First-principles data

crystal  system  functional  remark  result
amorphous In-Ga-Zn-O (In:Ga:Zn = 2:1:1)  O atom (neighbours Zn at 1.92 Å (which has 4 O), Zn at 1.95 Å (4 O), In at 2.20 Å (5 O), In at 2.28 Å (5 O); 2.63 Å from the defect) at an O vacancy holding two H (charge +1; as two H on metals; the missing O was bonded to 1 In, 1 Ga and 2 Zn; nearest metals In at 1.8 Å, Zn at 2.2 Å, Zn at 2.2 Å, Ga at 2.3 Å and Zn at 3.5 Å)  LAK on r2SCAN geometries  a learned potential made the glass; the structure isn't a minimum in HSE06; this form is never the stable one in HSE06  local s spin magnetization inside the PAW sphere 0.002 electrons; p-electron spin moment of the atom within its PAW sphere 0.072 electrons
Al₂SiO₅ on (0001)-oriented GaN  O atom (bonded to 2 Al at 1.67 to 1.68 Å with an angle of 150°; 3.3 Å into the amorphous Al2SiO5 from the interface at the Ga face (0001) of GaN) in a stack  HSE06 ΔSCF  atoms' shifts narrowly missed their lab check; one small model of the interface  oxygen 1s binding energy minus its average over the interior of the amorphous Al₂SiO₅ layer -1.64 eV